Computed values

indium at the Σ5 (210)[001] symmetric tilt grain boundary in fcc iridium, one solute atom per 0.83 nm² / PBEsol (remark: only its sign in r2SCAN was checked against measurements; the fracture surfaces are metastable) / Rice-Wang change in the work of separation per solute atom (negative if embrittling) (solute at its most stable site on either fracture surface): -1.81 eV
Mg at the [-111] Σ13 (431) symmetric tilt grain boundary in fcc Cu, one solute atom per 0.98 nm² / RPBE (remark: only its sign in r2SCAN was checked against measurements) / Rice-Wang change in the work of separation per solute atom (negative if embrittling) (solute at its most stable site on either fracture surface): 0.12 eV
interstitial oxygen at the (101) twin boundary in NiSi (MnP structure type), one solute atom per 1.01 nm² / PBEsol (remark: not checked against measurements; the fracture surfaces are metastable) / Rice-Wang change in the work of separation per solute atom (negative if embrittling) (solute at its most stable site on either fracture surface): -1.50 eV
interstitial F at the C54-TiSi2(001)/N-terminated TiN(111) coincidence interface, one solute atom per 1.38 nm², matched at 7:19 surface cells, rotated by 4.2°, TiN strained by -3.1% and -3.6%, with a the shortest axis and c the longest / RPBE (remark: the same calculation in r2SCAN missed its lab check; an idealized interface, with no sites tried inside the TiN; on the faces it's nearly two separate defects; the fracture surfaces are metastable; may depend strongly on the coverage; the host has moments that may be an artifact; the conductor would break within itself first) / Rice-Wang change in the work of separation per solute atom (negative if embrittling) (solute on the TiSi2 fracture surface): -2.85 eV
Cu-site Mn at the Al-terminated θ-CuAl2(001)–BLG coincidence interface, one solute atom per 1.08 nm², matched at 3:20 surface cells, rotated by 15°, graphene strained by 3.5% and -0.4% / RPBE+D4 (remark: the same calculation in r2SCAN missed its lab check; an idealized interface, with no sites tried inside the graphene; its dispersion energy is unsure; its electronic state is unsure) / Rice-Wang change in the work of separation per solute atom (negative if embrittling) (solute on the CuAl2 fracture surface): -0.04 eV
Ni at the (21-31) twin boundary in hcp Ru, one solute atom per 0.93 nm² / RPBE (remark: only its sign in r2SCAN was checked against measurements) / Rice-Wang change in the work of separation per solute atom (negative if embrittling) (solute at its most stable site on either fracture surface): -0.35 eV
Ti substituting for Al at the Σ5 (210)[001] symmetric tilt grain boundary in NiAl with the CsCl structure, one solute atom per 0.73 nm² / PBEsol (remark: not checked against measurements) / Rice-Wang change in the work of separation per solute atom (negative if embrittling) (solute left where the cleavage finds it): 0.60 eV
Co substituting for Cu at the coincidence interface of Al-terminated θ-CuAl2(001) with TiN(001), one solute atom per 0.72 nm², matched at 1:4 surface cells, rotated by 0°, TiN strained by 0.3% and 0.3% / RPBE (remark: the same calculation in r2SCAN missed its lab check; an idealized interface, with no sites tried inside the TiN) / Rice-Wang change in the work of separation per solute atom (negative if embrittling) (solute on the CuAl2 fracture surface): 0.20 eV
Co substituting for W at the (112)[1-10] symmetric tilt grain boundary in C11b WSi2, one solute atom per 0.82 nm² / r²SCAN (remark: not checked against measurements) / Rice-Wang change in the work of separation per solute atom (negative if embrittling) (solute at its most stable site on either fracture surface): -1.30 eV / change in the work of separation per area (solute at its most stable site on either fracture surface): -0.25 J/m² / free-surface segregation energy from a substitutional site in bulk WSi2 (negative if bound) (solute at its most stable site on either fracture surface): -1.83 eV
Cl-for-Si substitution at the CSL interface of tetragonal MoSi2(110) and WC-type TaN(0001) (N-terminated), one solute atom per 0.71 nm², matched at 4:9 surface cells, rotated by 0.1°, TaN strained by 2.8% and 2.5% / RPBE (remark: the same calculation in r2SCAN missed its lab check; an idealized interface, with no sites tried inside the TaN; the fracture surfaces are metastable) / Rice-Wang change in the work of separation per solute atom (negative if embrittling) (solute on the MoSi2 fracture surface): -4.31 eV
Ni at the Ir(111)/TiN(111) coincidence interface with N-terminated TiN, one solute atom per 1.02 nm², matched at 16:13 surface cells, rotated by 13.9°, TiN strained by 0.8% and 0.8% / PBEsol (remark: the same calculation in r2SCAN missed its lab check; an idealized interface, with no sites tried inside the TiN) / Rice-Wang change in the work of separation per solute atom (negative if embrittling) (solute on the Ir fracture surface): -0.85 eV
Al on the Ti site at the (101) twin boundary in C54 TiSi2, one solute atom per 0.80 nm², with a the shortest axis and c the longest / RPBE (remark: not checked against measurements) / Rice-Wang change in the work of separation per solute atom (negative if embrittling) (solute at its most stable site on either fracture surface): -1.42 eV